DFT results

neutral complex [Ru(OH)3(H2O)3] in water, doublet state, octahedral geometry / B3LYP-D4/C-PCM with 12 explicit outer waters / d_avg(Ru–OH) 2.014 Å / mean Ru–O(H2O) bond length 2.133 Å / mean number of hydrogen bonds accepted from the solute by outer-shell water molecules 8 / mean number of HOH···solute hydrogen bonds from the outer waters 5.7